{"formula": "Ca₃Bi₂O", "sg": "Cmcm", "xc": "r²SCAN+rVV10", "highest nuclear quadrupole resonance frequency of ²⁰⁹Bi [MHz]": 145.1}
{"formula": "bismuth dioxide", "sg": "C2/c", "xc": "r²SCAN+rVV10", "highest nuclear quadrupole resonance frequency of ²⁰⁹Bi [MHz]": 81.2}